First-principles data

Compound & Space group & Functional & Result \\
\hline
Sr3BO5 & I4/mcm & r²SCAN & magnon bandwidth 948 meV; spin wave stiffness 751 meV Å²; exchange stiffness 2.5 pJ/m \\
Sc2Co2Si & C2/c & r²SCAN & magnon bandwidth 469 meV; fastest magnon speed 61 km/s \\